DFT results

- hydroxylated (0001) surface of hexagonal La2O3 with 10.0 OH groups per nm², surface O atom (bonded to 3 La, and to Al of the adsorbate; 0.3 Å below the adsorbate-free surface's top heavy atom) beside the adsorbed product of the step O-H* + AlMe3 → O-AlMe2* + CH4, at a coverage of 0.83/nm²: HSE06 ΔSCF on r2SCAN+rVV10 geometries (remark: its lab check passed, but had no case like this; one of several forms of this termination; the surface is metastable, as it has a lower form; the substrate's O line converged slowly; the product may have lower forms; a little less sure, as it converged slowly) core-level O 1s binding-energy shift (relative to the substrate's own line) 0.50 eV
- SiO2 on the {0001} faces of 4H-SiC, O atom (bonded to 2 Si at 1.61 to 1.75 Å with an angle of 127°; 2.6 Å from the defect's centre; 0.8 Å into the amorphous SiO2 from the interface at the Si face (0001) of 4H-SiC) at a C vacancy (charge -2; 1.3 Å into the 4H-SiC from the interface at the Si face (0001) of 4H-SiC) in a stack: PBEsol ΔSCF on HSE06 geometries (remark: atoms' shifts narrowly missed their lab check; one small model of the interface) core-level O 1s binding-energy shift (relative to the mean line inside the amorphous SiO2 without the defect) -2.71 eV, initial-state part of the O 1s shift (relative to the mean line inside the amorphous SiO2 without the defect) -1.69 eV, final-state (screening) part of the O 1s shift (relative to the mean line inside the amorphous SiO2 without the defect) -1.02 eV